Calculated properties

crystal, symmetry, case, functional, onset of strong absorption (10 per μm) [eV], reflectance at 589 nm [%], refractive index at 589 nm, extinction coefficient at 589 nm, refractive index at 193 nm, extinction coefficient at 193 nm, experimental value
pyrite-type GeN₂, -, -1% [111] uniaxial strain, evGW@r2SCAN, 5.375, 17.12, 2.411, 0.000, 2.971, 0.380, -
tetragonal BeCu₂GeS₄, "I-4, #82", under biaxial strain of -1.5% in the (001) plane, rev-vdW-DF2, 1.639, 27.76, 2.760, 1.070, 2.573, 1.649, -
rhombohedral Mg₂InSbO₆, "R3, #146", -, LAK, 4.331, 9.573, 1.896, 0.000, 2.024, 0.426, -
wadsleyite (Mg₂SiO₄), -, -, HSE, 8.066, 5.771, 1.632, 0.000, 1.791, 0.000, "refractive index 1.702 (beta, mean index of birefringent phase)"
orthorhombic BaInCuS₃, "Cmcm, #63", -, GGA-PBEsol, 1.764, 26.59, 3.001, 0.586, 2.089, 2.133, -
monoclinic Cu₄Hf₂Se₅S, "Pm, #6", -, HSEsol, 1.947, 33.21, 3.651, 0.485, 2.200, 1.628, -
stillwellite-type PbBPO₅, -, "+2.4% equibiaxial strain in (10-10), other strain components zero", GGA-PBEsol, 4.741, 11.05, 1.996, 0.000, 2.478, 1.262, -
Sr4GeSeI2, P2/m, -, optB88-vdW, 1.330, 28.54, 2.809, 1.102, 1.808, 1.562, -